Simulation summary

ωB97X-D3(BJ) run on gaseous MnCp(CO)2(N2), name: dicarbonyl(cyclopentadienyl)(dinitrogen)manganese finished: Cp(centroid)–Mn–N = 123 degrees